okayamalite (Ca2SiB2O7)
functional: G0W0 with the Bethe-Salpeter equation (from r2SCAN)
G0W0-BSE energy of the first direct exciton: 8.43 eV
calculated binding energy of the exciton associated with the optical gap: 0.80 eV

rhombohedral InNaS2 (R-3m)
functional: G0W0 with the Bethe-Salpeter equation (from r2SCAN)
G0W0-BSE energy of the first direct exciton: 3.30 eV
calculated binding energy of the exciton associated with the optical gap: 0.24 eV

hexagonal Nb3LaO6 (P-62m)
functional: G0W0 with the Wannier-Mott model (from r2SCAN)
G0W0-BSE energy of the first direct exciton: 2.42 eV

rhombohedral YAlB2O6 (R-3)
functional: G0W0 with the Bethe-Salpeter equation (from r2SCAN)
G0W0-BSE energy of the first direct exciton: 7.52 eV
calculated binding energy of the exciton associated with the optical gap: 1.41 eV

orthorhombic AlSeCl (Pnma)
functional: G0W0 with the Bethe-Salpeter equation (from r2SCAN)
G0W0-BSE energy of the first direct exciton: 5.33 eV
calculated binding energy of the exciton associated with the optical gap: 0.54 eV

monazite-type CaSO4
functional: G0W0 with the Bethe-Salpeter equation (from r2SCAN)
G0W0-BSE energy of the first direct exciton: 9.04 eV
calculated binding energy of the exciton associated with the optical gap: 0.91 eV

monoclinic Ga2B3P5O20 (C2)
functional: G0W0 with the Bethe-Salpeter equation (from r2SCAN)
G0W0-BSE energy of the first direct exciton: 8.33 eV
calculated binding energy of the exciton associated with the optical gap: 1.28 eV

monoclinic Ba2LiB5O10 (P21/m)
functional: G0W0 with the Bethe-Salpeter equation (from r2SCAN)
G0W0-BSE energy of the first direct exciton: 6.87 eV
calculated binding energy of the exciton associated with the optical gap: 1.33 eV

rhombohedral CdRb4Cl6 (R-3c)
functional: G0W0 with the Bethe-Salpeter equation (from r2SCAN)
G0W0-BSE energy of the first direct exciton: 6.01 eV
calculated binding energy of the exciton associated with the optical gap: 1.13 eV

cubic Cu3La3Sb4 (I-43d)
functional: G0W0 with the Wannier-Mott model (from r2SCAN)
G0W0-BSE energy of the first direct exciton: 0.66 eV

rhombohedral Ac2Rb2SeS3 (R3m)
functional: G0W0 with the Bethe-Salpeter equation (from r2SCAN)
G0W0-BSE energy of the first direct exciton: 3.97 eV
calculated binding energy of the exciton associated with the optical gap: 0.47 eV

CaGe(PO4)2 (C2/c)
functional: G0W0 with the Bethe-Salpeter equation (from r2SCAN)
G0W0-BSE energy of the first direct exciton: 7.04 eV
calculated binding energy of the exciton associated with the optical gap: 1.13 eV